Calculated properties

PET-OMat-S (machine-learned potential) run on Al2SbAs [P-4m2], 4/4 superlattice finished: formation enthalpy = -0.29 eV per atom
PET-OMAD-S (machine-learned potential) run on dicopper tin trisulfide [Imm2] finished: lowest Γ-point phonon frequency excluding acoustic modes (imaginary reported as negative) = 62.11 cm-1
PET-OMAD-S (machine-learned potential) run on LiScRhSb [F-43m] (remark: without LO-TO splitting) finished: top zone-centre optical mode = 366 cm-1
GGA-PBEsol run on HfTiRh6 [P4/mmm] finished: DOS near EF (about ±0.2 eV) = 0.914 states/eV per atom, arithmetic mean of the Voigt and Reuss shear moduli = 131.8 GPa, VRH-averaged elastic modulus E = 336.9 GPa, elastic stiffness coefficient c11 = 454.3 GPa, elastic stiffness coefficient c12 = 108.7 GPa, elastic stiffness coefficient c13 = 195.7 GPa
PBEsol+D3(BJ) run on KGaGeSe3S [P1] finished: me* = 0.68 m_0
r²SCAN run on CaAuZn2Si [I4mm], -3.6% uniaxial strain along [100], other dimensions held (remark: without LO-TO splitting) finished: top zone-centre optical mode = 352 cm-1
MACE-MPA-0+D3(BJ) (machine-learned potential) run on In2Al2NP3 [Amm2] finished: lowest Γ-point phonon frequency excluding acoustic modes (imaginary reported as negative) = 56.50 cm-1
PET-OMat-S (machine-learned potential) run on Ta5Al [Cmmm] finished: atomic volume = 17.9 Å³/atom
r²SCAN run on manganese carbodiimide [P-6m2] finished: elastic stiffness coefficient c33 = 347.2 GPa, elastic stiffness coefficient c44 = 12.06 GPa, maximum zone-centre phonon frequency ω_max of the modelled cell = 2232 cm-1, highest spin moment of any atom = 4.368 μ_B, ν_VRH = 0.363, longitudinal wave speed cL in a polycrystal = 6.516 km s⁻¹
DFT-LDA run on NaGaGeO4 [I-4] (remark: doubtful: it relaxed to a cell whose proportions differ from the given one's by over 8%) finished: lowest Γ-point phonon frequency excluding acoustic modes (imaginary reported as negative) = 131.1 cm-1
vdW-DF3-opt1 run on InGa3Te2S2 [P3m1], under 3 GPa (remark: without LO-TO splitting) finished: top zone-centre optical mode = 310 cm-1
PET-OMat-S (machine-learned potential) run on Ba4P2IBr [P2/m] (remark: without LO-TO splitting) finished: top zone-centre optical mode = 221 cm-1
HSE run on Mo3Sb [Pm-3n] finished: atomic volume = 16.2 Å³/atom
r²SCAN run on CaBr3 [P-1], fixed SrBr3 cell (remark: without LO-TO splitting) finished: top zone-centre optical mode = 207 cm-1
GW (G0W0 from PBE) run on BeCdSe2 [Pmn2_1] finished: theoretical bandgap = 2.45 eV
optPBE-vdW run on Fr2K2OBr2 [I4/mmm] finished: formation enthalpy = -1.69 eV per atom
rVV10 run on AlGaTe2 [Cm] finished: atomic volume = 31.7 Å³/atom
r²SCAN+D3(BJ)-ATM run on LaZrPO6 [P312] finished: reciprocal of the direction-averaged inverse hole effective mass = 1.165 m_0
EAM (force field) run on TaMo5 [P2/m] finished: atomic volume = 15.9 Å³/atom
HLE17 run on LiCa2NTe [P4/mmm] finished: theoretical bandgap = 1.08 eV
DFT-LDA run on LiNa3I4 [I-42m] finished: me* = 0.34 m_0
r²SCAN run on scheelite-type BaWO4 [I41/a] finished: a-axis length = 5.653 Å, lattice parameter c = 12.66 Å, ρ_calc = 6.324 g/cm^3, mean nearest-neighbour (NN) spacing = 1.952 Å, Ba–neighbour distance averaged over the 8 closest atoms = 2.764 Å; vs experimental value: a = 5.63, c = 12.73 Å (H0_4 type), density 6.4 g/cm³ (tetragonal)
DFT-LDA run on tantalum pentoxide [Cmmm], P2/m before relaxation finished: formation enthalpy = -3.19 eV per atom; vs experimental value: Ta2O5 (phase not stated): formation enthalpy -488.8 kcal/mol (298 K, combustion calorimetry)
HSE03 run on CuAg2C3N3S3 [Cm] finished: atomic volume = 21.5 Å³/atom
sX-LDA run on CsAuPbTe2 [Cmme] finished: theoretical min. direct gap = 0.990 eV
GGA-PBEsol run on Sr4GeS5 [I4] finished: atomic volume = 25.6 Å³/atom
r²SCAN run on NbMoRuPt [Pmmm] finished: DOS near EF (about ±0.2 eV) = 0.707 states/eV per atom, ⟨vF⟩ = 5.997 10⁵ m/s, orientationally averaged unscreened plasma frequency = 7.242 eV, (ρλ)_avg over directions = 6.520 10⁻¹⁶ Ω m²
HISS run on BaCdIn3 [I-4m2], uniaxial [100] strain of +2% finished: theoretical bandgap = 0.00 eV
r²SCAN run on Hf2Ti2N4SO [Amm2] (remark: doubtful: the cell and its end members may not have kept one structure) finished: mixing enthalpy with respect to I4mm HfTiN2O and I4mm HfTiN2S = 68.70 meV atom⁻¹
MACE-MPA-0 (machine-learned potential) run on Mg2CdZn2O5 [R3m] finished: atomic volume = 13.2 Å³/atom
r²SCAN+D3(BJ) run on As2SSe2 [R-3m], -3% biaxial strain parallel to (0001) finished: strain perpendicular to the (0001) plane = 2.511 %
WC run on Ta2SiGe3 [P3m1] finished: DOS near EF (about ±0.2 eV) = 0.770 states/eV per atom